Calculated properties

crystal  case  method  remark  highest harmonic wavenumber [cm-1]
[Cu(CN)$_{3}$]²⁻ dissolved in water  trigonal planar, singlet, ligand bound by 3 C; ligand, in any protonation state: cyanide  B3LYP-D4/C-PCM with no outer waters  -  2201
aqueous [Al(OH)(H$_{2}$O)$_{5}$]²⁺ ion  octahedral, spin multiplicity 1  B3LYP-D4/C-PCM with no outer waters  -  3847
[B(H$_{3}$SiO$_{4}$)(OH)$_{2}$] in aqueous solution  trigonal planar, singlet, ligand bound by 1 O, protonated at O ×3; ligand, in any protonation state: silicate  B3LYP-D4/C-PCM with no outer waters  -  3814
aqueous [Ga(C$_{3}$H$_{4}$N$_{2}$)(OH)(H$_{2}$O)$_{4}$]²⁺ ion  octahedral, singlet, ligand bound by 1 ring N, protonated at ring N; ligand, in any protonation state: imidazole  B3LYP-D4/C-PCM with no outer waters  -  3819
aqueous [Ni(C5H7O2)(OH)(H2O)3]  octahedral, triplet, ligand bound by 2 carbonyl O; ligand, in any protonation state: acetylacetonate  B3LYP-D4/C-PCM with no outer waters  -  3831
[Ni(C$_{4}$H$_{4}$NO$_{2}$)(H$_{2}$O)$_{5}$]⁺(aq)  octahedral, triplet, ligand bound by 1 amide N; ligand, in any protonation state: succinimidate  B3LYP-D4/C-PCM with no outer waters  -  3826
[TiO(C$_{2}$H$_{3}$O$_{2}$)(OH)$_{3}$(H$_{2}$O)]²⁻ dissolved in water  distorted octahedral, singlet, ligand bound by 1 carboxyl O; ligand, in any protonation state: acetate  B3LYP-D4/C-PCM with no outer waters  -  3818
aqueous [Co(HSO4)(H2O)5]⁺  octahedral, quartet, ligand bound by 1 sulfuryl O, protonated at sulfuryl O; ligand, in any protonation state: sulfate  B3LYP-D4/C-PCM with no outer waters  -  3826
aqueous [Ce(C2H3O2)(OH)(H2O)5]⁺  distorted dodecahedral, doublet, ligand bound by 2 carboxyl O; ligand, in any protonation state: acetate  B3LYP-D4/C-PCM with no outer waters  -  3864
aqueous C4H4O6²⁻  singlet, protonated at alcohol O ×2; ligand, in any protonation state: L-tartrate  B3LYP-D4/C-PCM with no outer waters  -  3576
[Cu(C$_{6}$H$_{4}$NO$_{2}$)(H$_{2}$O)] in aqueous solution  distorted T-shaped, singlet, ligand bound by 1 carboxyl O and 1 ring N; ligand, in any protonation state: picolinate  B3LYP-D4/C-PCM with no outer waters  a structure keeps a stray imaginary mode  3814
aqueous [Co(C2H4NO2)(H2O)4]⁺  octahedral, quartet, ligand bound by 1 amine N and 1 carboxyl O; ligand, in any protonation state: glycinate  B3LYP-D4/C-PCM with no outer waters  -  3830
aqueous [SnCl4(OH)2]²⁻  octahedral, singlet  B3LYP-D4/C-PCM with no outer waters  -  3766
[TiF$_{7}$]³⁻ in aqueous solution  singlet complex with a pentagonal-bipyramidal structure  B3LYP-D4/C-PCM with no outer waters  -  515
aqueous [Co(C3H6NO2)(H2O)4]⁺  octahedral, quartet, ligand bound by 1 amine N and 1 carboxyl O; ligand, in any protonation state: β-alaninate  B3LYP-D4/C-PCM with no outer waters  -  3831
[AsCl$_{2}$(OH)$_{2}$]⁻(aq)  seesaw, S = 0  B3LYP-D4/C-PCM with no outer waters  -  3707
[Fe(OH)$_{3}$(H$_{2}$O)]⁻(aq)  distorted tetrahedral, quintet  B3LYP-D4/C-PCM with no outer waters  -  3836
[As(HPO$_{4}$)(OH)$_{4}$]⁻(aq)  trigonal bipyramidal, singlet, ligand bound by 1 phosphoryl O, protonated at phosphoryl O; ligand, in any protonation state: phosphate  B3LYP-D4/C-PCM with no outer waters  -  3772
[Ru(C$_{3}$H$_{4}$N$_{2}$)(H$_{2}$O)$_{5}$]3+ cation in aqueous media  octahedral, doublet, ligand bound by 1 ring N, protonated at ring N; ligand, in any protonation state: pyrazole  B3LYP-D4/C-PCM with no outer waters  -  3787
aqueous [In(C2H3O2)(OH)(H2O)4]⁺  octahedral, singlet, ligand bound by 1 carboxyl O; ligand, in any protonation state: acetate  B3LYP-D4/C-PCM with no outer waters  -  3808
[MnF$_{4}$]²⁻ dissolved in water  tetrahedral, sextet  B3LYP-D4/C-PCM with no outer waters  -  404
aqueous [Ir(NH$_{3}$)(H$_{2}$O)$_{5}$] complex with a net charge of +4  octahedral, S = 1/2  B3LYP-D4/C-PCM with no outer waters  -  3738
[Cu(C$_{2}$O$_{4}$)$_{2}$]³⁻ in aqueous solution  distorted T-shaped, singlet, ligand bound by 3 carboxyl O; ligand, in any protonation state: oxalate  B3LYP-D4/C-PCM with no outer waters  -  1635
[MoO$_{3}$(C$_{2}$H$_{3}$O$_{2}$)]⁻(aq)  tetrahedral, singlet, ligand bound by 1 carboxyl O; ligand, in any protonation state: acetate  B3LYP-D4/C-PCM with no outer waters  -  3174